Computed values

formula	symmetry	system	method	result
TlCu(SO4)(OH)	P21/m	-	r2SCAN+rVV10	electron mass 5° off the ab-plane normal 18 m_e; electron effective mass along the b axis 42 m_e
MgZrAgSn	Pmmm	119Sn Mössbauer resonance	r²SCAN	Sn Mössbauer shift δ (w.r.t. CaSnO3 or SnO2) 1.80 mm/s; quadrupolar splitting for Sn -1.85 mm/s; electric field gradient V_zz at Sn 22.2 ×10²¹ V/m²; η_Q(Sn) 0.16